Simulation summary

RPBE on rescaled r2SCAN geometries gives the substitutional Ta-Cl pair (both on Cu sites) in Cu [Fm-3m] (pair at r = 4.96 Å, sites 5.05 Å apart in the undistorted lattice, 1 matrix atom neighbouring both, periodic cell of 108 sites) (remark: the same calculation in r2SCAN missed its lab check on indium's pairs in Cu and Ag; the interaction reaches far, so further shells and periodic images may matter) a binding energy (positive for attraction) of 0.129 eV.